Calculations on the (210) face of platinum tin telluride PtSnTe in P2_13, No. 198 with r2SCAN yield a surface energy σ of 0.90 J/m².
With r²SCAN+rVV10, we obtain for ZnCu2SiTeSe3 (010) in P1, No. 1 a surface energy σ of 0.53 J/m².
With r²SCAN+U+rVV10, we obtain for TiBa2OF6 (001) in C2/m, No. 12 a surface energy σ of 0.46 J/m².
Calculations on the (0001) surface of Ir2Ag in P-3m1 with r2SCAN yield a surface energy σ of 1.55 J/m².
Calculations on the (211) face of potassium indium selenide KInSe2 in I-42d, No. 122 with r²SCAN+rVV10 yield a surface energy σ of 0.49 J/m².
With r2SCAN, we obtain for the (211) face of magnesium zinc tin oxide MgZnSnO4 in P4_122, No. 91 (remark: may be polar) a surface energy σ of 1.68 J/m².
With r2SCAN, we obtain for intermetallic Hf2NbAl (103) in P4/mmm, No. 123 a surface energy σ of 2.06 J/m².
Calculations on SmSrBaSbO6 (100) in F-43m, No. 216 with r2SCAN yield a surface energy σ of 1.10 J/m².
Calculations on the (011) face of magnesium zinc nitride MgZn2N2 in Ibca, No. 73 with r2SCAN yield a surface energy σ of 1.34 J/m².
With r²SCAN+rVV10, we obtain for GaLaGeH (11-20) in P3m1, No. 156 a surface energy σ of 0.70 J/m².
Calculations on orthorhombic perovskite strontium zirconium oxide (100) in Pnma, No. 62 with r2SCAN yield a surface energy σ of 1.33 J/m².
With r²SCAN+U, we obtain for the (310) face of gallium chromium oxide GaCrO3 in C2/c, No. 15 a surface energy σ of 1.35 J/m².
With r2SCAN, we obtain for In5CuSe4S4 (001) in C2, No. 5 a surface energy σ of 0.48 J/m².
Calculations on SnCdCuAgSe4 (101) in I-4, No. 82 with r²SCAN+rVV10 yield a surface energy σ of 0.48 J/m².
With r2SCAN, we obtain for Ba3Ge2N2 (20-1) in P2_1/m, No. 11 a surface energy σ of 0.55 J/m².
Calculations on intermetallic Na2HgPb (011) in Cmcm, No. 63 with r²SCAN+rVV10 yield a surface energy σ of 0.50 J/m².